Simulation summary

## GdCu$_2$ (space group Imma)
r2SCAN results
gadolinium 5d density of states at the Fermi energy per eV per gadolinium atom: 0.98
gadolinium 4f density of states at the Fermi energy per eV per gadolinium atom: 0.052
copper 3d density of states at the Fermi energy per eV per copper atom: 0.074

## CaBi$_7$Ti$_6$O$_{24}$ (space group P1)
r2SCAN results
elastic constant C$_{45}$: -0.7 GPa
elastic constant C$_{46}$: -0.3 GPa
elastic constant C$_{56}$: -3.7 GPa

## CrCo$_2$Ni (space group P4/mmm)
r2SCAN results
chromium 3d density of states at the Fermi energy per eV per chromium atom: 0.51
cobalt 3d density of states at the Fermi energy per eV per cobalt atom: 0.85
nickel 3d density of states at the Fermi energy per eV per nickel atom: 0.30

## CaPdTeO$_6$ (space group P$\bar{3}$1c)
HSE06 results
calculated smallest direct gap: 3.60 eV
calculated band gap with SOC: 3.59 eV
calculated spin-orbit-corrected direct band-gap energy: 3.59 eV

## Y$_6$SiS$_4$ (space group Cmcm)
HSE06 results
calculated band-gap energy: 0.00 eV

## Ti$_3$TaSn$_2$ (space group Cmmm)
r2SCAN results
K$_0$: 130 GPa

## Sc$_2$GeSe$_4$ (space group Fd$\bar{3}$m)
HSE06 results
calculated smallest direct gap: 1.29 eV
calculated band gap with SOC: 1.22 eV

## Mg$_{14}$ZrAl (space group Amm2)
r2SCAN results
remark: metallic, and in good metals electrons carry most of the heat
bulk-to-shear modulus ratio: 2.28
longitudinal wave velocity: 5.78 km/s
shear wave velocity: 3.04 km/s
average speed of sound: 3.40 km/s
T$_{Debye}$: 362 K
minimum phonon thermal conductivity: 0.84 W/m-K

## K$_3$Na$_3$VCl$_8$ (space group R$\bar{3}$m)
r2SCAN+U+rVV10 results
electron effective mass m$_n$* (density of states): 2.1 m_e
effective density of states in the conduction band at 300 K: 7.5e+19 cm^-3
splitting between the lowest CB and the next like-spin CB: 0.24 eV
E$_{CBM}$(opposite spin) − E$_{CBM}$: 0.26 eV
hole mass: 33 m_e
valence-band density-of-states effective mass: 18 m_e

## BaCeCrN4 (space group P21/m)
r2SCAN results
electron effective mass m$_n$* (density of states): 11 m_e
effective density of states in the conduction band at 300 K: 8.8e+20 cm^-3
energy of the next conduction band above the lowest one: 0.00 eV
hole mass: 2.6 m_e
valence-band density-of-states effective mass: 7.2 m_e
effective density of states at the valence band edge at 300 K: 4.8e+20 cm^-3

## MgRhAuZn (space group Pmmm)
r2SCAN results
shortest Mg–Au bond length: 2.70 Å
shortest Rh–Zn bond length: 2.70 Å

## Y$_3$AsP$_2$ (space group I4/mmm)
r2SCAN results
V/N: 23.5 Å3/atom

## Ti$_3$S (space group I$\bar{4}$)
r2SCAN results
plasma frequency: 1.64 eV
square root of the mean-square Fermi velocity: 1.35 ×10⁵ m/s
ρ$_{0λ}$ product: 27.2 ×10⁻¹⁶ Ω m²
minimum unscreened plasma frequency: 1.41 eV
plasma frequency along the direction where it is highest: 1.74 eV
ρλ along the most favorable axis: 24.6 ×10⁻¹⁶ Ω m²

## Rb3KAg2H6 (space group P-3m1)
r2SCAN results
shortest Ag–H bond length: 1.76 Å
shortest K–H bond length: 2.66 Å
shortest Rb–H bond length: 2.83 Å

## FrBi(CO$_3$)$_2$ (space group C2/c)
r2SCAN results
bismuth 6s occupation number per atom: 1.9
band center ε_6s − E$_{VBM}$ of occupied Bi states: -8.26 eV
bismuth 6p occupation number per atom: 1.3
band center ε_6p − E$_{VBM}$ of occupied Bi states: -4.02 eV
carbon 2p occupation number per atom: 1.4
band center ε_2p − E$_{VBM}$ of occupied C states: -5.72 eV

## Zr$_2$Au$_3$ (space group I4/mmm)
r2SCAN results
shortest Zr–Au bond length: 2.89 Å